Crystal  Space group  Case  Method  Result
CuV$_6$TeSe  P$\bar{6}$, No. 174  -  DFT-HSE06  volume 14.4 Å³/atom
HfZr2TiO8  C222  +3% biaxial strain in the (010) plane  DFT-HSE06  calculated band gap 4.20 eV